Computed values

1. AsCl5 (arsenic(V) chloride) (space group P4/nmm): r2SCAN+rVV10 magnetic moment 0.00 μ_B/atom
2. RuNi2Mg2Li3O8 (space group Cmm2): r2SCAN+U modulus of elasticity in shear 92 GPa, E-modulus 227 GPa
3. CuMnCrO4 (space group Imma): r2SCAN+U calculated band-gap energy 0.32 eV
4. AlV4C4 (space group I4/m), (1 3 0) surface plane: r2SCAN meta-GGA E_vac − E_F 4.07 eV
5. Fe3O4 (triiron tetraoxide) (space group P2_1/m): r2SCAN+U, by a search for non-collinear orders net magnetisation with non-collinear spins allowed 1.17 μB per formula unit
6. MoMn (space group Cmme), (110) surface: r2SCAN meta-GGA surface energy γ 2.38 J/m^2
7. Zr4C3 (space group R-3m): r2SCAN meta-GGA enthalpy of formation -0.83 eV per atom
8. SbO5As (space group P2_12_12_1), NM calculation: r2SCAN+rVV10 ρ 4.69 g/cm3, cohesive energy per atom 4.31 eV per atom